Simulation summary

AgY5(1 1 0) (space group P4/mmm), 10.0-Å-thick slab / r²SCAN / electron work function 2.82 eV
MgPd4ScSn2(11-20) (space group R-3m), 6.8-Å-thick slab / HSE / electron work function 4.28 eV
LaPb (space group I41/amd), (001) surface, 5.5 Å film / LDA / electron work function 2.95 eV
Fe5NiPdPt3(1 1 0) (space group P4mm), 3.8-Å-thick slab / r²SCAN / electron work function 4.78 eV
NSnTi2(11-20) (space group P63/mmc), 7.8-Å-thick slab / LDA / electron work function 3.82 eV
PtRu2Sc3(1 0 1) (space group P4/mmm), 12.2-Å-thick slab / GGA-PBEsol / electron work function 3.44 eV
Ni3Al (space group Pmmn), (001) surface, 8.6 Å film / r²SCAN / electron work function 4.88 eV
Pt2SSe3, Sb(Se) (site 5 of 6) in a sheet, 16.7% Sb doping / MVS (remark: doubtful) / electron work function 6.28 eV